Calculated properties

* CuGeNS [#160]: HLE17 density of states within about 0.2 eV of the Fermi level 0.113 states/eV per atom
* MoNbSeTe3 [#156], keeping the MoVSeTe3 lattice: HSE06 calculated band gap 0.00 eV
* BaGe3Ni [#107]: PBEsol volume 19.6 Å³/atom
* InPd2Pu2 [#127]: PBEsol+D3(BJ) (remark: not the ground state) volume 20.4 Å³/atom
* FeAs [I41md]: PBEsol+SOC density of states within about 0.2 eV of the Fermi level 0.951 states/eV per atom, largest spin moment on one atom 1.796 μB, largest orbital moment on one atom, in size 0.031 μB; vs measured: FeAs (MnP type): ordered moment 0.5 μB (for Fe, helical magnetic structure)
* Ga2N5Sc3 [#12]: r2SCAN mean electron effective mass 0.48 m_e
* CoMg2Zn3 [#166]: HSE06 elastic constant C33 187.4 GPa, elastic constant C44 58.09 GPa, Poisson's ratio (Hill average) 0.245, longitudinal speed of sound in a polycrystal 5.367 km/s, transverse speed of sound in a polycrystal 3.118 km/s, elastic Debye temperature 416.0 K
* Bi2HgSn [#131]: LDA (remark: doubtful: it includes the strain energy of another functional's geometry) formation energy 0.15 eV/atom